{"formula": "Cl-covered α-cristobalite SiO2(101) (Cl coverage 4.9 nm⁻²)", "case": "reaction HfCl4 → HfCl3* + Cl* (opening one of the surface's Si-O bonds), 1.63 nm² supercell, gas pressure 10 Pa", "xc": "transition-state theory on ωB97M-V//r2SCAN+rVV10", "remark": "r2SCAN+rVV10 missed its lab check on sticking probabilities", "Arrhenius parameter E_a for the rate constant from the adsorbed state at 250 °C [eV]": 2.34, "log10[k(250 °C)/s⁻¹] for the adsorbed precursor state reacting": -10.9, "log10(k_rev/s⁻¹) at 250 °C": 7.2, "log10 of the forward turnover frequency in s⁻¹ at 250 °C, neglecting the reverse reaction": -20.1}
{"formula": "Rh", "sg": "Fm-3m", "case": "free-standing 0.66 nm thick (111) film, 3 atomic layers, with 8 Cl atoms/nm² adsorbed in an ordered layer on the top face, 300 K, current along [1-21]", "xc": "PBEsol on rescaled r2SCAN geometries", "remark": "not checked against measurements; the adsorbed atoms are so close that they probably repel and overlap", "width-normalized ballistic conductance [G₀/nm]": 14.0, "area-specific ballistic conductance G_bal/A [×10¹⁵ S/m²]": 1.65, "ballistic conductance per area normalized to the bulk value": 0.713, "conductivity ratio σ/σ_bulk assuming equal, constant relaxation times": 0.476, "ballistic conductance ratio G/G_clean (same crystallographic direction)": 0.803}
{"formula": "polar orthorhombic (Pca21) ZrO2 with Ca on 3.12% of the cation sites and Mo on 3.12% of the cation sites", "case": "mechanically free, single Zr30CaMoO64 SQS, monodomain, long axis as 1, polarization as 3, sign of P taken from the fluorite reference", "xc": "r2SCAN meta-GGA", "remark": "not checked against measurements", "elastic tensor component C44 [GPa]": 81, "elastic tensor component C55 [GPa]": 72, "elastic tensor component C66 [GPa]": 112}
{"formula": "MFM capacitor at V = 0 (film: Pca21 Hf0.5Zr0.5O2 (001), both electrodes: Mo (110))", "case": "8 cation planes thick, ordered alloy, bcc Mo strained to fit the film, abrupt single-domain model, polarization counted from cubic fluorite, with 1/2 F added for each outermost cation at its top interface, at the bottom electrode", "xc": "r2SCAN+rVV10", "remark": "this method missed its lab check; includes any change in the interface's bonding", "electron barrier change ΔΦ_n upon polarization switching (away from the electrode minus toward it) [eV]": 0.15, "change in electron Schottky barrier height on polarization reversal, scaled to a thick film (P away from minus toward the electrode) [eV]": 0.14, "effective interfacial screening length [angstrom]": 0.012}
{"formula": "GaCl⁻ + O dissociation channel of electron attachment to an isolated GaOCl molecule", "xc": "B2GP-PLYP-D3(BJ)//ωB97X-D3(BJ)", "remark": "not checked against measurements", "0 K thermochemical limit for the reaction [eV]": 2.98}
{"formula": "reactant complex of the gas-phase reaction MoO2Br2 + Si(OH)3(Si(OH)3) → Mo(OSi(OH)3)2Br2", "case": "singlet; second reactant: a molecular model of an oxygen vacancy, which is an Si-Si bond; surface modeled: silica", "xc": "PW6B95-D3(BJ)//ωB97X-D3(BJ)", "remark": "not checked against measurements", "enthalpy minus the summed enthalpies of the isolated reactants, all at 298 K [kJ/mol]": -44.3}
{"formula": "rhombohedral YOF", "sg": "R-3m", "case": "Si_{F}, chemical potentials referenced to the elemental phases", "xc": "rev-vdW-DF2 with HSE06 band edges", "remark": "an unsure finite-size correction; not checked against measurements", "energy of defect formation with the Fermi level at the gap centre [eV]": 8.76, "defect charge state q (E_F at midgap) [e]": 3}
{"formula": "aqueous conversion of [Cu(C4H3O6)(H2O)3]⁻ (square pyramidal, doublet, ligand bound by 1 alcohol O and 1 carboxyl O, protonated at alcohol O) to [Cu(C4H4O6)(OH)(H2O)]⁻ (square pyramidal, doublet, ligand bound by 1 alcohol OH and 2 carboxyl O, protonated at alcohol O and coordinated alcohol O)", "case": "balanced by liquid water; ligand, in any protonation state: L-tartrate", "xc": "PBE0-D3(BJ)/SMD//B3LYP-D4 with no outer waters", "remark": "not checked against measurements", "standard Gibbs free energy change at 25 °C [kJ/mol]": -3.6}